Within HSE06 on r²SCAN geometries, P63mc 4H-SiC with 2.08% Te occupancy of the C sublattice (1.0×10²¹ cm⁻³) (periodic array of neutral dopants, site beside 4 Si (hexagonal), at the undoped r2SCAN lattice, site symmetry m, no spin-orbit coupling) (remark: not checked against measurements; another form is close in energy, and other methods may prefer it; one dopant per cell can't show mixed charge states) is found to have a number of free carriers per dopant atom in the host bands of 0.00.
a free pair of neutral aluminum and gold atoms (lowest electronic state found, classical scattering by the repulsive part of the potential, by centre-of-mass energy) was studied in scalar-relativistic r²SCAN (remark: not checked against measurements), where its diffusion cross section at 100 eV equals 3.98 Å², its diffusion cross section at 300 eV equals 2.47 Å², its diffusion cross section at 1000 eV equals 1.28 Å² and its diffusion cross section at 3000 eV equals 0.645 Å².
the gas-phase dissociative ionization e⁻ + SiHBr3 → SiHBr2⁺ + Br + 2 e⁻ was studied in PBE0-D3(BJ)//ωB97X-D3(BJ) (remark: not checked against measurements), where its thermochemical reaction threshold ΔE(0 K) equals 11.52 eV.
An In atom (bonded to 6 O at 2.06 to 2.37 Å) in amorphous indium gallium oxide with an atomic In:Ga ratio of 2:1 (defect-free, quenched sample 1) was studied in r²SCAN (remark: such values missed their lab check, which had only other elements; a learned potential made the glass), where its C_Q(¹¹⁵In) equals -242 MHz and its ηQ equals 0.76.
Tricarbonyl(cycloheptatriene)molybdenum adsorbed on amorphous Ta2O5 with 4.7 OH per nm² (1.27 nm² cell) was studied in transition-state theory on optB88-vdW//r²SCAN+rVV10 (remark: not checked against measurements; one patch of a glass that a learned potential made; the slab has a lower form), where its Arrhenius activation energy of molecular desorption at 250 °C equals 1.44 eV, its common logarithm of k_des in s⁻¹ for the molecularly adsorbed species leaving intact at 150 °C equals 1.6, its common logarithm of k_des in s⁻¹ for the molecularly adsorbed species leaving intact at 250 °C equals 4.9, its common logarithm of k_des in s⁻¹ for the molecularly adsorbed species leaving intact at 350 °C equals 7.1 and its common logarithm of k_des in s⁻¹ for the molecularly adsorbed species leaving intact at 450 °C equals 8.7.
Within RPBE//rev-vdW-DF2, the NO(a) → N(a) + O(a) dissociation step on the Cu(111) facet (remark: not checked against measurements) is found to have an energy change of the surface reaction, each species adsorbed on its own of 0.19 eV.
Within PBEsol (partly with r²SCAN force constants) + T-matrix and Boltzmann transport, the point defect H_N in aluminum nitride (AlN) (charge +2, no free-carrier scattering, averaged over directions) (remark: the same calculation in r2SCAN missed its lab check on dopants that give free carriers; the defect's scattering is probably a little low) is found to have a kL (300 K, defect conc. 1e17 cm⁻³) of 312 W/m·K, a lattice thermal conductivity κL (300 K, 1e18 defects/cm³) of 306 W/m·K, a κ_lat(300 K) at a defect concentration of 1×10¹⁹ cm⁻³ of 263 W/m·K, a kph (300 K, defect conc. 1e20 cm⁻³) of 148 W/m·K and a lattice thermal conductivity at 300 K for a defect concentration of 1 × 10²¹ cm⁻³ of 56.1 W/m·K.
the gas-phase dissociation MoCp2Me2 → MoCpMe2 + Cp was studied in ωB97M-V//ωB97X-D3(BJ) (remark: not checked against measurements; a ground state's spin is unsure), where its BDE at 0 K equals 3.64 eV.